DFT results

Calculations on P4/nmm LaCuOSe(100) deposited on P6$_{3}$/mmc WSe$_{2}$(0001) with r2SCAN+rVV10 with HSE06 band edges yield a valence band step from the substrate to the film of 0.606 eV and a conduction band step from the substrate to the film of 1.81 eV.

Calculations on Pm-3m KTaO$_{3}$(110) deposited on Fd-3m Ge(110) with r2SCAN+rVV10 with HSE06 band edges yield a valence band step from the substrate to the film of -3.83 eV and a conduction band step from the substrate to the film of -1.08 eV.